Calculated properties

Calculations on the (100) face of alpha-tellurium(IV) oxide in P41212 (film thickness 9.7 Å) with HSE03 yield an ionization potential of 6.32 eV.